180° domain wall on (100) in ferroelectric orthorhombic Pca2_1 Hf0.5Zr0.5O2 with W substituted for Hf at the wall, with the tetragonal pattern reversed and the polar layers in register, cations ordered in planes that alternate along c, charge +2, defect at (0, 0, 0) of the non-polar parent's cell, one defect per 51 Å² of wall by r²SCAN+rVV10 → shortest bond distance around W at the energetically preferred domain-wall site 1.81 Å, net atomic charge of W from Bader analysis, most stable site at the DW 3.14 e, shortest bond length of W in the energetically favoured domain 1.83 Å, net Bader charge of W in the lower-energy domain 3.15 e